Crystal; Space group; Case; Functional; Remark; Result
TiTa5C3; R3; -; GGA-PBEsol; -; DOS within ~0.4 eV of E_F 0.507 states/eV per atom
CoAg3Zn4; P4/mmm; (110) surface, 8.0 Å film; HSE; -; "DOS within ~0.2 eV of E_F 0.297 states/eV per atom; largest atomic spin magnetic moment 1.907 Bohr magnetons"
Y2GeCl2; -; nanosheet; r²SCAN; -; electron affinity 4.04 eV
Al6BAs7; #160; neutral B vacancy (V_B), 56-atom supercell; GGA-PBEsol; doubtful: the cell isn't fully relaxed; "total spin magnetic moment of the cell 0.556 Bohr magnetons; largest atomic spin magnetic moment 0.043 Bohr magnetons"